Simulation summary

[GGA-PBEsol] Hf2Ta2NbC5 (C2/m), B substituting for C (next to 1 Hf, 2 Nb and 3 Ta), 1 in 15: density of states within about 0.4 eV of the Fermi level = 0.284 states/eV per atom
[GGA-PBE] HfTiN2 (P3m1): density of states within about 0.4 eV of the Fermi level = 0.367 states/eV per atom
[LDA] Ge3Si3C2 (R3m, No. 160), Sb incorporated on the Si sublattice (next to 3 C and 1 Si), 1 in 12: density of states within about 0.4 eV of the Fermi level = 0.151 states/eV per atom
[WC] Sn2Ag3Cd3 (Pmm2, No. 25): density of states within about 0.4 eV of the Fermi level = 0.338 states/eV per atom
[LDA] PtHg4 (Im-3m), Mg substituting for Hg, 5% Mg: density of states within about 0.4 eV of the Fermi level = 0.079 states/eV per atom
[GGA-PBEsol] Rh3AgCu4 (P3m1), Mn substituting for Cu (next to 6 Cu and 6 Rh), 6.25% Mn: density of states within about 0.4 eV of the Fermi level = 0.844 states/eV per atom, spin polarisation near the Fermi level = 4.20 %
[GGA-PBEsol] AlTi2N (P63/mmc, No. 194), neutral O interstitial defect, 32-atom cell: density of states within about 0.4 eV of the Fermi level = 0.416 states/eV per atom
[MS2] AlGaPSb (R3m, No. 160), neutral Sb on the Al site, 28-atom cell: density of states within about 0.4 eV of the Fermi level = 0.086 states/eV per atom
[r²SCAN] CoPd2Ni (P-6m2, No. 187): density of states within about 0.4 eV of the Fermi level = 1.025 states/eV per atom, spin polarisation near the Fermi level = -72.35 %, largest spin moment on one atom = 2.170 μB
[GGA-PBEsol] cobalt (Fm-3m, No. 225), neutral native Co interstitial, 27-atom cell: density of states within about 0.4 eV of the Fermi level = 1.120 states/eV per atom, spin polarisation near the Fermi level = -39.63 %, net spin moment of the cell = 42.72 μB, largest spin moment on one atom = 1.627 μB
[vdW-DF-cx] 1T-titanium disulfide, neutral Ti vacancy, under +1.5% of biaxial strain in the (0001) plane, 27-atom cell: density of states within about 0.4 eV of the Fermi level = 0.397 states/eV per atom
[LDA] NbTiCN (P3m1, No. 156), vanadium incorporated on the Ti sublattice, 1 in 9: density of states within about 0.4 eV of the Fermi level = 0.339 states/eV per atom
[GGA-PBE] orthorhombic CuSrO2: density of states within about 0.4 eV of the Fermi level = 0.171 states/eV per atom
[GGA-PBE] rutile iridium oxide, Bi incorporated on the Ir sublattice, 1 in 8: density of states within about 0.4 eV of the Fermi level = 0.498 states/eV per atom
[PBE+D3(BJ)] TaSnS4 (P2/m): density of states within about 0.4 eV of the Fermi level = 0.316 states/eV per atom
[LAK] ZrW2 (I41/amd), neutral W-on-Zr antisite, under -2.4% of biaxial strain in the (001) plane, 24-atom cell: density of states within about 0.4 eV of the Fermi level = 0.416 states/eV per atom
[LDA] MoTaS2Se2 (P-6m2, No. 187): density of states within about 0.4 eV of the Fermi level = 0.439 states/eV per atom
[LAK] PtPdGe2 (Pmn21, No. 31): density of states within about 0.4 eV of the Fermi level = 0.250 states/eV per atom
[GGA-PBE] cobalt disulfide (Pa-3, No. 205): density of states within about 0.4 eV of the Fermi level = 0.527 states/eV per atom, spin polarisation near the Fermi level = 35.01 %, largest spin moment on one atom = 0.769 μB; vs measured: ordered moment 0.9 μB (pyrite type, for Co, neutron diffraction and NMR)
[GGA-PBEsol] V2CO2, Fe incorporated on the vanadium sublattice in a sheet, 1 in 8: density of states within about 0.4 eV of the Fermi level = 0.670 states/eV per atom, spin polarisation near the Fermi level = -0.93 %, net spin moment of the cell = 4.399 μB, largest spin moment on one atom = 2.653 μB
[GGA-PBE] PbSnSe3, sheet: density of states within about 0.4 eV of the Fermi level = 0.349 states/eV per atom
[WC] CdPt5As (P4/mmm, No. 123), Pb incorporated on the As sublattice, 1 in 4: density of states within about 0.4 eV of the Fermi level = 0.502 states/eV per atom
[rev-vdW-DF2] LuYB4C4 (P4/m, No. 83), neutral Y on the Lu site, 40-atom cell: density of states within about 0.4 eV of the Fermi level = 0.166 states/eV per atom
[LDA] Sn2Si3Ge5 (Cm), Al substituting for Sn (site 2 of 2), 1 in 6: density of states within about 0.4 eV of the Fermi level = 0.096 states/eV per atom
[WC] γ-CuTi-type AgTi: density of states within about 0.4 eV of the Fermi level = 0.551 states/eV per atom
[GGA-PBEsol] Hf2Si2PI (P4mm): density of states within about 0.4 eV of the Fermi level = 0.257 states/eV per atom
[GGA-PBE] palladium silicide (P-62m, No. 189), Bi incorporated on the Si sublattice (site 2 of 2), 11.1% Bi: density of states within about 0.4 eV of the Fermi level = 0.184 states/eV per atom
[GGA-PBEsol] Mo3Co3SnGeSi2 (Pm): density of states within about 0.4 eV of the Fermi level = 0.911 states/eV per atom
[LDA] rock salt titanium carbide, neutral C vacancy, 32-atom cell: density of states within about 0.4 eV of the Fermi level = 0.235 states/eV per atom
[GGA-PBE] CuSe2 (Pa-3): density of states within about 0.4 eV of the Fermi level = 0.570 states/eV per atom
[GGA-PBE] NiCoGe2 (Pmc21, No. 26), Fe incorporated on the Co sublattice, under +2% of biaxial strain in the (100) plane (on the ordered crystal's own axes), 12.5% Fe: density of states within about 0.4 eV of the Fermi level = 0.467 states/eV per atom, spin polarisation near the Fermi level = -7.29 %, net spin moment of the cell = 1.302 μB, largest spin moment on one atom = 1.028 μB
[r²SCAN] brunogeierite (GeFe2O4), Ga incorporated on the Ge sublattice, 1 in 4: density of states within about 0.4 eV of the Fermi level = 0.344 states/eV per atom, spin polarisation near the Fermi level = -98.72 %, net spin moment of the cell = 33.01 μB, largest spin moment on one atom = 3.527 μB